Calculated properties

Li2Sn2C3 (space group R3m, #160), +1.6% biaxial strain in the (0001) plane / PBE / cell volume per atom 15.0 Å³ per atom